Al4 Cu5 Ni1 in P3m1, Si_Al (site 1 of 4), 25% Si by PBEsol -> density of electronic states g(E) within roughly 0.4 eV on either side of the Fermi level 0.468 states/eV per atom, spin polarization P close to the Fermi level -9.12 %
Mn1 Ru1 Sn1 Ti1 in F4̄3m, Zn_Mn, 1 in 8 by r2SCAN -> density of electronic states g(E) within roughly 0.4 eV on either side of the Fermi level 0.511 states/eV per atom, spin polarization P close to the Fermi level -65.62 %, total magnetization of the cell 6.816 μB, maximum spin magnetic moment on a single atom 3.695 μB